## lanthanum gold germanide (La₂AuGe) (Fm3̄m)
PET-OMat-S (machine-learned potential) results
remark: without LO-TO splitting
top zone-centre optical mode: 114 cm-1

## barium oxide (Ba₃O) (Cmme)
SevenNet-0 (machine-learned potential) results
remark: doubtful: it relaxed to a cell whose proportions differ from the given one's by over 8%; without LO-TO splitting
top zone-centre optical mode: 381 cm-1